Simulation summary

Compound & Symmetry & Case & Method & Distance between H and its nearest neighbor S in the +1 charge state [Å] & Distance between H and its nearest neighbor Sb in the -1 charge state [Å] \\
\hline
stibnite Sb2S3 & Pnma & interstitial H & DD-RSH-CAM & 1.34 & 1.74 \\